Calculated properties

According to HSE06 ΔSCF on r2SCAN+rVV10 geometries, a C atom (in C8H17N2Ni; bonded to H, N and 2 C; C-N 1.46 Å, C-C 1.52 to 1.53 Å) of the adsorbed product of the step O-H* + Ni(iPr-amd)2 → O-Ni(iPr-amd)* + HiPr-amd (iPr-amd = N,N'-diisopropylacetamidinato) on α-cristobalite SiO2(101) surface with 4.9 single silanol groups per nm² (coverage 0.61 per nm²) (remark: not checked against measurements; the product may have lower forms) has a core-level C 1s binding-energy shift (relative to C bonded to 4 H in gaseous CH4) of 1.06 eV.
At the ωB97X-D3(BJ) level, the gas-phase abstraction Ru(cymene)(chd) + CH3 → Ru(cyclo[C(CH(CH3)2)CHCHC(CH2)CHCH])(chd) + CH4 (chd: 1,3-cyclohexadiene, cymene: p-cymene) shows an activation entropy at 298 K and 1 bar (from separated reactants, doublet path) of -148.6 J/(mol K) and a zero-point contribution to the activation enthalpy (from separated reactants, doublet path) of -2.2 kJ/mol.